crystal & functional & energy of formation [eV per atom] & experiment \\
\hline
spinel Na$_{2}$WO$_{4}$ & r²SCAN & -2.3 & formation enthalpy -369 kcal/mol, or -2.29 eV/atom (298 K) \\